DD-PBE0 on HSE06 geometries run on rutile titanium(IV) oxide, osmium replacing titanium, charge -1, spin 1/2, about C2h symmetry, nucleus: Ti with 6 O at 1.87 to 2.05 Å, 2.84 Å from the atom with the most spin, mean of 2 alike (remark: not checked against measurements) finished: quadrupole coupling eQVzz/h of ⁴⁷Ti = 12.3 MHz